| formula | space group | functional | result | measured |
|---|---|---|---|---|
| FeNbO4 | #113 | HSE06, on the structure from r2SCAN+U | electronic permittivity 5.72 | - |
| CaSi(BO3)2 | #148 | r2SCAN | electronic permittivity 2.97; lowest optical vibration at Γ 196 cm⁻¹; highest vibration at Γ, with the longitudinal shift 1441 cm⁻¹ | - |
| ordered ZnZr0.9375Ti0.0625N2 | #6 | r2SCAN | electronic permittivity 6.71; lowest optical vibration at Γ 67 cm⁻¹; highest vibration at Γ, with the longitudinal shift 759 cm⁻¹; mean frequency of the polar vibrations 403 cm⁻¹ | - |
| BAsO3 | #161 | r2SCAN | electronic permittivity 2.99; lowest optical vibration at Γ 36 cm⁻¹; highest vibration at Γ, with the longitudinal shift 1398 cm⁻¹ | - |
| SmMn2O5 | #55 | PBEsol+U | electronic permittivity 6.29; lowest optical vibration at Γ 101 cm⁻¹; highest vibration at Γ, with the longitudinal shift 688 cm⁻¹; lowest polar vibration 152 cm⁻¹; static birefringence 0.49 | - |
| HgTi2O5 | #2 | r2SCANh | electronic permittivity 5.05; lowest optical vibration at Γ 53 cm⁻¹; highest vibration at Γ, with the longitudinal shift 900 cm⁻¹ | - |
| CaCuZnTa2N5 | Cc | HSE06 | electronic permittivity 6.09; lowest optical vibration at Γ 34 cm⁻¹; highest vibration at Γ, with the longitudinal shift 903 cm⁻¹ | - |
| V2O5 | #135 | r2SCAN+U | electronic permittivity 4.65; lowest optical vibration -18 cm⁻¹; highest vibration at Γ, with the longitudinal shift 1094 cm⁻¹; largest principal refractive index 2.31; largest principal Born charge of V 7.95 e | V2O5 (Pmmn): electronic permittivity = 4 |
| Hf3ZrO8 | Pnnn | r2SCAN | electronic permittivity 4.82; lowest optical vibration 64 cm⁻¹; highest vibration at Γ, with the longitudinal shift 733 cm⁻¹ | - |
| CsAlO2 | P2/m | r2SCAN0 | electronic permittivity 2.80; lowest optical vibration at Γ 36 cm⁻¹; highest vibration at Γ, with the longitudinal shift 947 cm⁻¹ | - |
| pyrochlore La2Ti2O7 | - | r2SCAN | electronic permittivity 5.59; lowest optical vibration at Γ -100 cm⁻¹; highest vibration at Γ, with the longitudinal shift 716 cm⁻¹ | - |
| Li2C6H2O4·2H2O | C2/m | r2SCAN | electronic permittivity 3.08; lowest optical vibration at Γ 81 cm⁻¹; highest vibration at Γ, with the longitudinal shift 3581 cm⁻¹; lowest polar vibration 88 cm⁻¹; static birefringence 0.27 | - |
| PbCu2O3 | Pmmn | HSE06, on the structure from r2SCAN+U+rVV10 | electronic permittivity 5.48 | - |
| Si11As6H6F4 | #143 | r2SCAN | electronic permittivity 5.84; lowest optical vibration at Γ 14 cm⁻¹; highest vibration at Γ, with the longitudinal shift 2225 cm⁻¹; polar coupling factor 1/ε∞ − 1/ε0 0.0261 | - |
| LiAl3O4(OH)2 | #160 | r2SCAN | electronic permittivity 2.89; lowest optical vibration at Γ 61 cm⁻¹; highest vibration at Γ, with the longitudinal shift 2113 cm⁻¹; mean frequency of the polar vibrations 221 cm⁻¹ | - |
| wolframite-type MgMoO4 | #13 | HSE06 | electronic permittivity 4.17; lowest optical vibration at Γ 105 cm⁻¹; highest vibration at Γ, with the longitudinal shift 954 cm⁻¹ | - |
| ZnTiMoO6 | R3 | r2SCANh | electronic permittivity 4.67; lowest optical vibration at Γ 144 cm⁻¹; highest vibration at Γ, with the longitudinal shift 863 cm⁻¹ | - |
| hexagonal La2O3 | P-3m1 | r2SCAN | electronic permittivity 4.45; lowest optical vibration at Γ 102 cm⁻¹; highest vibration at Γ, with the longitudinal shift 558 cm⁻¹ | electronic permittivity = 4 (refractive index squared) |
| Ta2W2O11 | #5 | r2SCAN+U | electronic permittivity 4.87; lowest optical vibration at Γ 36 cm⁻¹; highest vibration at Γ, with the longitudinal shift 1003 cm⁻¹; lowest polar vibration 36 cm⁻¹; static birefringence 1.97 | - |
| MgBe3GeN4 | P3m1 | r2SCAN | electronic permittivity 4.94; lowest optical vibration at Γ 150 cm⁻¹; highest vibration at Γ, with the longitudinal shift 1007 cm⁻¹ | - |
| BaCuBSe3 | #4 | HSE06 | electronic permittivity 5.25; lowest optical vibration at Γ 28 cm⁻¹; highest vibration at Γ, with the longitudinal shift 770 cm⁻¹ | - |
| AgThNb2O3N3 | #146 | HSE06 | electronic permittivity 7.95; lowest optical vibration at Γ -86 cm⁻¹; highest vibration at Γ, with the longitudinal shift 971 cm⁻¹ | - |
| ordered Zr0.75Ti0.25NbO3N | #8 | HSE06 | electronic permittivity 5.60; lowest optical vibration at Γ 23 cm⁻¹; highest vibration at Γ, with the longitudinal shift 918 cm⁻¹ | - |
| Mn3Sb2S6 | Cmc21 | PBEsol+U, on the structure from r2SCAN+rVV10 | electronic permittivity 11.81 | - |
| K2CdSiTe4 | I-42m | r2SCANh | electronic permittivity 5.73; lowest optical vibration at Γ 47 cm⁻¹; highest vibration at Γ, with the longitudinal shift 367 cm⁻¹ | - |
| TiWO5 | P21/c | r2SCAN+U | electronic permittivity 5.85; lowest optical vibration at Γ 54 cm⁻¹; highest vibration at Γ, with the longitudinal shift 995 cm⁻¹; lowest polar vibration 101 cm⁻¹; static birefringence 2.22 | - |
| KBiTa4O4F16 | #34 | r2SCANh | electronic permittivity 2.51; lowest optical vibration at Γ 10 cm⁻¹; highest vibration at Γ, with the longitudinal shift 975 cm⁻¹ | - |
| CuTaMoO6 | P21 | r2SCAN | electronic permittivity 8.96; lowest optical vibration 44 cm⁻¹; highest vibration at Γ, with the longitudinal shift 924 cm⁻¹; largest principal refractive index 3.34; largest principal Born charge of Mo 9.63 e | - |
| LiNiO2 | Pmmn | HSE06, on the structure from r2SCAN+U | electronic permittivity 5.79 | - |
| ZrSiO4 | I41/amd | PBE0 | electronic permittivity 3.66; lowest optical vibration at Γ 146 cm⁻¹; highest vibration at Γ, with the longitudinal shift 1111 cm⁻¹ | electronic permittivity = 3.84 (zircon, at optical frequencies, approximate) |
| Zr3TiO8 | I-42m | HSE06 | electronic permittivity 4.79; lowest optical vibration at Γ 102 cm⁻¹; highest vibration at Γ, with the longitudinal shift 820 cm⁻¹ | - |
| In2AlP3 | #156 | r2SCANh | electronic permittivity 8.24; lowest optical vibration at Γ 53 cm⁻¹; highest vibration at Γ, with the longitudinal shift 462 cm⁻¹ | - |